We ran DFT-PBE on RuCoIrNiSi8 (P2/m, #10) and found that its average bond length from Co to its 8 closest atoms is 2.328 Å and its average bond length from Ir to its 8 closest atoms is 2.477 Å.
We ran DFT-PBEsol on Ti2Nb2Co3Ru (Fmmm) and found that its average bond length from Co to its 8 closest atoms is 2.619 Å.